Simulation summary

Cd3SeTe2 (space group Imm2), constrained to the Hg3SeTe2 lattice
functional: DFT-PBE
mean nearest-neighbour (NN) spacing: 2.770 Å
average Cd-site bond length (4 nearest neighbors): 2.829 Å

Pb6S5Se (space group P-6m2)
functional: DFT-PBEsol
calculated E_g (direct): 1.173 eV

BaO6PbTi2 (space group P4/mmm)
functional: DFT-PBE
calculated bandgap energy: 1.90 eV

C2SiZr (space group P3m1), +3% strain applied along the [1-100] axis
functional: HSE06@PBE
calculated bandgap energy: 1.44 eV

cubic perovskite MgO3Ti
functional: WC
remark: doubtful
hole conductivity effective mass (directional harmonic mean): 1.387 m₀

Ge3Si (space group P-3m1), -0.8% strain applied along the [0001] axis
functional: DFT-PBE
total energy per atom referenced to zero strain: 0.688 meV/atom
stress along the uniaxial loading direction (positive for tension): -1.212 GPa

Ni2PdPtSi4 (space group Pm), +2% (001) biaxial strain, out-of-plane dimension fixed
functional: DFT-PBE
density of states within about 0.2 eV of the Fermi energy: 0.300 states/eV per atom
total energy per atom referenced to zero strain: 11.75 meV/atom
mean biaxial stress (tension positive): 6.577 GPa

Ge4S3Se5 (space group C2), +2% (001) biaxial strain, out-of-plane dimension fixed
functional: PBE0@PBE
calculated E_g (direct): 3.453 eV

InSe, sheet
functional: LDA (VWN)
hole conductivity effective mass (directional harmonic mean): 0.653 m₀

S2Se4Sn3 (space group P3m1), +1.5% strain applied along the [1-100] axis
functional: PBE+D3(BJ)
cell volume per atom: 24.7 Å³/atom

ZnWO4 (space group F-43m)
functional: PBE0@PBE
calculated E_g (direct): 7.462 eV

BaGaPtZn (space group R3m)
functional: DFT-PBE
enthalpy of formation: -0.60 eV atom⁻¹

β-Si3N4 (space group P63/m), +2% biaxial strain in the (0001) plane
functional: DFT-PBE
mean biaxial stress (tension positive): 10.35 GPa

AlGaInP3 (space group Imm2)
functional: DFT-PBEsol
calculated density: 3.861 g/cc
mean nearest-neighbour (NN) spacing: 2.396 Å
a: 3.945 Å
b-axis length: 3.953 Å
length of lattice vector c: 16.80 Å
average P-site bond length (4 nearest neighbors): 2.422 Å

FeMnTe2, ultrathin sheet, +1% in-plane uniaxial strain perpendicular to the shortest lattice vector
functional: DFT-PBE
density of states within about 0.2 eV of the Fermi energy: 0.607 states/eV per atom
near-E_F spin polarization: 52.05 %
maximum atom-resolved spin moment: 2.006 μB

As2MnZr2 (space group P6_3/mmc)
functional: DFT-PBE
maximum atom-resolved spin moment: 1.000 μB

SnSi5C6 (space group C2), at 15 GPa
functional: GLLB-SC
electron effective mass m*: 0.30 m₀

hexagonal Cl3La (space group P6_3/m)
functional: DFT-PBEsol
static k value: 9.1
observed: static permittivity 9.66 (hexagonal, single crystal, along c, 293 K, IR reststrahlen reflection fit)

ceria (CeO2) (space group Fm-3m)
functional: DFT-r2SCAN
calculated bandgap energy: 2.20 eV
observed: band gap 3.15 eV

wurtzite CdTe
functional: DFT-r2SCAN
Voigt–Reuss–Hill shear modulus: 13.69 GPa
Young's modulus (Voigt–Reuss–Hill average): 36.88 GPa
elastic constant C11: 59.42 GPa
elastic constant C12: 32.89 GPa
elastic constant C13: 26.65 GPa
observed: CdTe (F-43m): shear modulus 14.2 GPa, Young's modulus 36.5 GPa (polycrystal, 298 K, hot-pressed Irtran)

AlAs3GaIn (space group P3m1)
functional: GFN1-xTB (tight binding)
remark: without LO-TO splitting
maximum zone-center phonon frequency (no LO-TO splitting): 341 cm⁻¹

Mg6S5Se (space group P3m1)
functional: SevenNet-0 (machine-learned potential)
enthalpy of formation: -1.38 eV atom⁻¹

SnSi2O6 (space group C222)
functional: rigid-ion Morse (force field)
cell volume per atom: 16.8 Å³/atom

hexagonal Ge2Sb2Te5, ε_biax = -2.4% in the (0001) plane
functional: DFT (LDA)
lowest q = 0 optical phonon frequency ν_opt (minus sign if imaginary): 32.82 cm⁻¹

Ge4PbSn (space group P2_1)
functional: DFT-PBE
cell volume per atom: 29.4 Å³/atom

Co3Cu3Pt2 (space group P-4m2)
functional: EAM (force field)
cell volume per atom: 11.8 Å³/atom

HfSe4Zr (space group Cmmm)
functional: DFT-PBEsol
calculated density: 6.332 g/cc
mean nearest-neighbour (NN) spacing: 2.616 Å
a: 9.012 Å
b-axis length: 9.023 Å
length of lattice vector c: 3.777 Å
closest interatomic contact involving zirconium: 2.623 Å

AlCuGa (space group Pmmm)
functional: SCAN
density of states within about 0.2 eV of the Fermi energy: 0.309 states/eV per atom
average v_F: 10.79 10⁵ m/s

Ba2LiO6Re (space group Fm-3m), constrained to the LiSr2ReO6 lattice
functional: MACE-MPA-0 (machine-learned potential)
incompressibility: 140 GPa

Ge5Si3Sn2 (space group R3m)
functional: GFN1-xTB (tight binding)
elastic constant C44: 25.64 GPa

CuFe2O6Sr3 (space group P4/mmm), ε_biax = +0.8% in the (001) plane
functional: DFT-PBEsol
density of states within about 0.4 eV of the Fermi energy: 0.419 states/eV per atom
near-E_F spin polarization: -59.83 %
maximum atom-resolved spin moment: 2.614 μB
total energy per atom referenced to zero strain: 1.476 meV/atom
mean biaxial stress (tension positive): 1.731 GPa

NbP (space group I4_1md), -3% (110) biaxial strain, out-of-plane dimension fixed
functional: PET-OMat-S (machine-learned potential)
lowest q = 0 optical phonon frequency ν_opt (minus sign if imaginary): 187.2 cm⁻¹